Computed values

Mg2C3 in Pnnm, no. 58, -2.4% isotropic strain within the (001) plane
functional: r2SCAN
εs: 9.7

MgB2GeO6 in R-3, no. 148
functional: HSE06
computed band gap Eg: 6.57 eV

LiCuInAlTeS3 in P1, no. 1
functional: PBEsol
remark: doubtful
direction-averaged optical dielectric constant: 7.194
directionally averaged long-wavelength refractive index: 2.682

ZrInSn2 in P4/mmm, no. 123
functional: r2SCAN
in-plane ρ0 × λ (⊥ c): 9.591 10⁻¹⁶ Ω m²
out-of-plane (c-axis) ρλ product: 9.381 10⁻¹⁶ Ω m²

Ta2Nb2CN in P3m1, no. 156, -1% isotropic strain within the (11-20) plane
functional: r2SCAN
cell volume per atom: 13.6 Å³/atom

Cu2TiP2 in P-3m1, no. 164
functional: PET-OMAD-S (machine-learned potential)
bulk modulus B0: 144 GPa

Cr2RuIr5 in I4/mmm, no. 139
functional: LDA
average DOS within approximately ±0.4 eV of the Fermi level: 0.888 states/eV per atom
spin polarization near EF: 26.54 %
max. atomic spin moment ms: 1.283 μ_B

BaIn2 in Imma
functional: HSE06
remark: doubtful: it includes the strain energy of another functional's geometry
formation energy per atom: -0.59 eV per atom

TiPt2In in Fm-3m
functional: LDA
lowest optical phonon frequency at Γ (imaginary shown as negative): 36.31 cm-1

ordered Ba0.5Sr0.5S0.25Se0.75 in Pmmm, no. 47
functional: rMS-RPBEl
formation energy per atom: -2.09 eV per atom

Mg3V2O8 in Cmce, -1% biaxial strain in the (001) plane
functional: DD-RSH-CAM
computed minimum direct energy gap: 7.025 eV
experiment: unstrained Mg3V2O8 (Cmce): optical gap 3.85 eV (fundamental absorption boundary, optical absorption)

ordered Ga0.5Al0.5P0.25As0.75 in Fmm2, no. 42, +0.75% isotropic strain within the (001) plane
functional: GFN1-xTB (tight binding)
cell volume per atom: 22.6 Å³/atom